According to PBEsol on HSE06 geometries, interstitial W in wurtzite GaN (P63mc) (charge +2, spin 1, about Cs symmetry, nucleus: Ga with 4 N at 1.92 to 1.97 Å, 3.29 Å from the atom with the most spin, mean of 2 alike) (remark: the isotropic part lacks core polarization) has a ⁶⁹Ga isotropic hyperfine coupling of 22.2 MHz and an anisotropic part (A∥ − a_iso)/2 of the ⁶⁹Ga hyperfine interaction of 1.10 MHz. According to hybrid DFT (HSE06), Pb on Ga's site in beta-Ga2O3 (C2/m) (charge 0, spin 1/2, on the Ga site with 6 O at a mean 2.00 Å, about Cs symmetry, nucleus: Ga with 4 O at 1.81 to 1.85 Å, 3.44 Å from the atom with the most spin, mean of 2 alike) (remark: this charge is never the stable one; the isotropic part lacks core polarization) has a ⁶⁹Ga isotropic hyperfine coupling of 28.0 MHz and an anisotropic part (A∥ − a_iso)/2 of the ⁶⁹Ga hyperfine interaction of 1.92 MHz.